First-principles data

crystal; space group; method; energy offset between the first and second valence bands [eV]
K2AgNbS4; Fddd; r²SCAN+rVV10; 0.41
KNaYF5; C2/c; r2SCAN; 0.00
C16H12Cl2O4; P-1; r²SCAN+rVV10; 0.01
Rb2BaSnSe4; I-42m; r²SCAN+rVV10; 0.00
C; Fd-3m; r2SCAN; 0.00
Bi2Ti2O7; Ima2; r2SCAN; 0.03
SrGe2O5; C2/c; r2SCAN; 0.12
RbWAsO6; P312; r2SCAN; 0.09
Y2CoAlO6; P2_1/c; r²SCAN+U; 0.00
Na4HF3; Pm-3m; r2SCAN; 2.46
Sr3Al2O6; I4/mmm; r2SCAN; 0.07
Mg3MoO6; R3; r2SCAN; 0.00